Simulation summary

monoclinic ZrO2 (P21/c), S on O's site, on the O site with 3 Zr neighbours at a mean 2.09 Å, net spin 0 μB at charge +6 and 1 μB at charge +5, in a metastable form at charge +6 / DFT (r2SCAN) (remark: it has rearranged away from the named sites; one charge is never the lowest (negative U); an unsure charge correction; such energies were too low in their lab check) / Eem for electron capture at q = +6 (vertical, if radiative) 0.75 eV